First-principles data

We ran r2SCAN on the nitrogen vacancy with an added hydrogen atom near the interface of Si3N4 deposited on the polar faces of Al0.25Ga0.75N (within Al0.25Ga0.75N at 1.4 Å from interface 1, formed by Si3N4 and the metal-polar (0001) surface of Al0.25Ga0.75N) (remark: one site in one model; one charge is only metastable; the same calculation in HSE06 missed its lab check) and found that its defect transition level (0/-1) above E_V of Al0.25Ga0.75N is 3.48 eV and its defect transition level (-1/-2) above E_V of Al0.25Ga0.75N is 3.79 eV.
We ran TASK on O on N's site near the interface of Al2O3 on Al0.25Ga0.75N(0001) (3.6 Å into the Al0.25Ga0.75N from interface 1, the Ga face, (0001), of Al0.25Ga0.75N against Al2O3) (remark: one site in one model; one charge is only metastable; the same calculation in HSE06 missed its lab check) and found that its defect transition level (+1/0) above E_V of Al0.25Ga0.75N is 3.91 eV.
We ran TASK on an N dangling bond (backed by three Ga) with added F near the interface of SiO2 on the polar faces of Al0.25Ga0.75N (1.1 Å into the Al0.25Ga0.75N from interface 2, the N face, (000-1), of Al0.25Ga0.75N against SiO2) (remark: one site in one model; a lower structure may be missing; the passivant doesn't stay bonded at the defect; the defect moves or rebonds away from this site; the same calculation in HSE06 missed its lab check) and found that its defect transition level (-1/-2) above E_V of Al0.25Ga0.75N is 2.00 eV.